Calculated properties

With r2SCAN, we obtain for TaNbCo4 in F-43m an enthalpy of formation of -0.03 eV per atom. With PBEsol, we obtain for CuAs2O6 in P-1 an enthalpy of formation of -1.01 eV per atom. Calculations on TiZr2C2 in Immm with HSE06 yield an enthalpy of formation of -0.80 eV per atom. Calculations on Al3Ga4N4P3 in Imm2 with revTPSS (remark: doubtful: it includes the strain energy of another functional's geometry) yield an enthalpy of formation of -0.43 eV per atom. Calculations on Au2CuAs in P4/mmm with PBEsol yield an enthalpy of formation of 0.08 eV per atom. With WC, we obtain for SrCo3O4 in Cmmm (remark: doubtful: it includes the strain energy of another functional's geometry) an enthalpy of formation of -1.26 eV per atom. Calculations on Ti3Br2Cl4 in P3m1 with r2SCAN+D3(BJ) yield an enthalpy of formation of -1.69 eV per atom. Calculations on SiTe2 in P63/mmc with LDA yield an enthalpy of formation of 0.20 eV per atom. With LDA, we obtain for Pt2B in P4/mmm (remark: doubtful: it includes the strain energy of another functional's geometry) an enthalpy of formation of -0.08 eV per atom. With MACE-MPA-0 (machine-learned potential), we obtain for GdZnAsO in P4/nmm an enthalpy of formation of -1.89 eV per atom. Calculations on Ca2I3Br in P-3m1 with r2SCAN-L yield an enthalpy of formation of -1.69 eV per atom. Calculations on Hg3Mg5S7Se in P3m1 with r2SCAN yield an enthalpy of formation of -1.08 eV per atom. Calculations on Ti4CoO8 in C2/m with PBEsol yield an enthalpy of formation of -2.66 eV per atom. Calculations on SnCu3O4 in Pc with optPBE-vdW (remark: doubtful: it includes the strain energy of another functional's geometry) yield an enthalpy of formation of -0.83 eV per atom. With AM05, we obtain for In6Al2Sb3As5 in R3m (remark: doubtful: it includes the strain energy of another functional's geometry) an enthalpy of formation of -0.17 eV per atom. Calculations on MgHgZn3Se5 in Imm2 with rSCAN (remark: doubtful: it includes the strain energy of another functional's geometry) yield an enthalpy of formation of -0.83 eV per atom.